Calculated properties

At the rMS-RPBEl level, NiPtGe4 (space group P21212, No. 18) shows an energy of formation of -0.29 eV/atom.
According to GGA-PBEsol, VTaNbN3 (space group P3m1, No. 156) has an energy of formation of -1.14 eV/atom.
According to HSE, K2MgCoH6 (space group P-3m1, No. 164) has an energy of formation of -0.23 eV/atom.
According to BEEF-vdW, Ti2MnCoSb2 (space group R3m, No. 160) has an energy of formation of -0.35 eV/atom.
At the r2SCAN+SOC level, Pt4Cd3Al (space group I4/mmm, No. 139) shows an energy of formation of -0.50 eV/atom.
According to MACE-MPA-0 (machine-learned potential), LaPd2P (space group Cmmm, No. 65) has an energy of formation of -1.00 eV/atom.
At the MS2 level, ordered Na0.75Li0.25BC (space group P-6m2, No. 187) shows an energy of formation of -0.13 eV/atom.
At the rVV10 level, ordered Al0.25Ga0.75SBr (space group Cm, No. 8) shows an energy of formation of -1.02 eV/atom.
According to r²SCAN, TiSi3NbC5 (space group P3m1, No. 156) has an energy of formation of -0.20 eV/atom.
According to r²SCAN, Au5In (space group P-62m, No. 189) has an energy of formation of -0.10 eV/atom.
According to r²SCAN, ordered ScAs0.5Sb0.5 (space group Imma, No. 74) has an energy of formation of -1.33 eV/atom.
According to HSE, Y2PbC (space group P63/mmc, No. 194) has an energy of formation of -0.66 eV/atom.
At the r2SCAN-L level, TaNbZn6 (space group P4/mmm) (remark: doubtful: it includes the strain energy of another functional's geometry) shows an energy of formation of -0.12 eV/atom.
At the HSE level, VGeO4 (space group I-4) shows an energy of formation of -2.08 eV/atom.
At the GGA-PBEsol level, Y6Rh2Al5SnGe4 (space group Amm2) shows an energy of formation of -0.90 eV/atom.
According to OFR2, Ti3NbSi2 (space group Cmme, No. 67) (remark: doubtful: it includes the strain energy of another functional's geometry) has an energy of formation of -0.67 eV/atom.